Q: What does r²SCAN give for monoclinic AlB2N3 (No. 9)?
A: The unit-cell edge length a is 4.604 Å, the unit-cell parameter b is 8.000 Å, the unit-cell edge length c is 5.982 Å, the density is 2.811 g/cc, the mean nearest-neighbour (NN) spacing is 1.514 Å and the β (conventional cell) is 103.6 degrees.

Task: estimate the r²SCAN result for tetragonal TiHfCN (No. 99).
Answer: unit-cell edge length a 3.149 Å and unit-cell edge length c 8.886 Å

Q: What does GGA-PBE give for an oxygen dopant on a nitrogen site (site 1 of 2) in monoclinic Hf2CN (No. 12) (O doping level: 12.5%)?
A: The unit-cell edge length a is 12.31 Å, the unit-cell parameter b is 3.211 Å, the unit-cell edge length c is 11.09 Å, the average distance from the impurity site to the 6 nearest atoms is 2.350 Å and the relative variation of the volume per atom is 0.104 %.

Task: estimate the GGA-PBEsol result for a germanium dopant on an indium site (site 1 of 3) in rhombohedral ordered In1.5Al0.5O3 (No. 146) (1 of 12 replaced).
Answer: unit-cell edge length a 5.334 Å, unit-cell edge length c 13.99 Å, average distance from the impurity site to the 6 nearest atoms 1.992 Å and relative variation of the volume per atom -0.628 %